| Crystal | System | Functional | Remark | Result |
|---|---|---|---|---|
| bare Rh(111) surface | band of the symmetric Rh-C stretch of CH3 bonded to two Rh (one mode per cell) at the reacting site after the step OMe* → O* + CH3* (earlier: OMe is adsorbed alone), 1.0 nm² cell | r2SCAN+rVV10 | the product may have lower forms | mean length of the stretching bonds 2.133 Å; Cartesian force constant between the bond's two atoms (along the bond) 5.3 eV/Å² |
| α-cristobalite SiO2(101) surface with 4.9 single silanol groups per nm² | band of the Si-O stretch of OH bonded to Si (mixed with the bend of OH bonded to Si; the lower in wavenumber of 2 such; one mode per cell) at the reacting site after the step O-MoCl4* + BEt3 → O-MoEtCl3* + BEt2Cl (earlier: MoCl5 binds at O-H and loses Cl as HCl), 1.6 nm² cell | DFT (PBEsol) | the product may have lower forms | mean length of the stretching bonds 1.639 Å |